First-principles data

Calculations on orthorhombic In3PAs2 (space group Imm2) with PET-OMAD-S (machine-learned potential) yield a volume per atom of 27.3 Å3/atom.

Calculations on MgSn2As2 (space group C2/m) with HSE06 yield an average DOS within approximately ±0.4 eV of the Fermi level of 0.231 states/eV per atom.

Calculations on orthorhombic B2NP (space group Pmc2_1) with rSCAN yield a calculated band gap Eg of 1.23 eV.

With SevenNet-0 (machine-learned potential), we obtain for tetragonal BaZn2GeAl (space group I4mm) (remark: doubtful: it relaxed to a cell whose proportions differ from the given one's by over 8%) a frequency of the lowest Γ-point optical mode (negative values denote imaginary frequencies) of 49.05 cm^-1.

Calculations on NaIrTe2 (space group P-3m1) with HSE06 yield a volume per atom of 25.1 Å3/atom.

In experiments on unstrained BeO (bromellite (wurtzite type), P63mc), the refractive index is 1.719 (at 589 nm). In experiments on unstrained BeO (wurtzite, P63mc), the exciton binding energy is 175 meV. Calculations on wurtzite beryllium oxide (-2.25% uniaxial strain along [0001], other dimensions held) with HSE06+BSE yield an electron–hole binding energy of the lowest direct excitonic state of 0.671 eV, an excitation energy of the lowest-lying bright excitonic state of 9.028 eV and an index of refraction n at a wavelength of 589 nm accounting for electron-hole attraction of 1.789.

Calculations on CaF2-type nickel disilicide with PET-OMat-S (machine-learned potential) (remark: without LO-TO splitting) yield a highest optical phonon frequency at Γ of 300 cm^-1.

Calculations on cubic TiRh7 (space group Fm-3m) with BLYP yield a calculated band gap Eg of 0.00 eV.

With PBEsol, we obtain for monoclinic Fr2PI3Br2 (space group Cm) an ε∞ (isotropic average) of 4.045 and a direction-averaged n(0) of 2.011.

With HSE06, we obtain for tetragonal MnBeZn2O4 (space group I-42m) (-2.4% uniaxial strain along [110]) a volume per atom of 10.6 Å3/atom.

With MACE-MPA-0 (machine-learned potential), we obtain for monoclinic CoNi2Si3P6 (space group C2) a bulk modulus of 76 GPa.

With SevenNet-l3i5 (machine-learned potential), we obtain for orthorhombic CoMo3 (space group Immm) (+1% uniaxial strain along [001]) a volume per atom of 14.7 Å3/atom.

With optB86b-vdW, we obtain for NbS (space group I41md) an average DOS within approximately ±0.2 eV of the Fermi level of 0.586 states/eV per atom and a Fermi velocity averaged over the Fermi surface of 4.467 10⁵ m/s.

With SevenNet-0 (machine-learned potential), we obtain for tetragonal SrAg2GaSi (space group I4mm) a volume per atom of 21.6 Å3/atom.

With PBEsol0, we obtain for cubic Cd4SSe3 (space group P-43m) a calculated band gap Eg of 2.08 eV.

With r2SCAN+rVV10, we obtain for hexagonal Ti6BAs2 (space group P-62m) a volume per atom of 14.7 Å3/atom.